Simulation summary

| crystal | symmetry | functional | remark | volume per atom [Å³/atom] |
|---|---|---|---|---|
| Fe2Pt5Mn | I4/mmm | HSEsol | not the ground state | 14 |